{"formula": "Si2CN4", "sg": "Aea2", "case": "Cu on Si's site", "xc": "DFT-r2SCAN", "net atomic charge of Cu from Bader analysis, defect charge state +2 [e]": 0.92, "net atomic charge of Cu from Bader analysis, defect charge state +1 [e]": 0.73, "net atomic charge of Cu from Bader analysis, defect charge state 0 [e]": 1.21, "net atomic charge of Cu from Bader analysis, defect charge state -1 [e]": 1.18, "net atomic charge of Cu from Bader analysis, defect charge state -2 [e]": 1.07, "net atomic charge of Cu from Bader analysis, defect charge state -3 [e]": 0.71}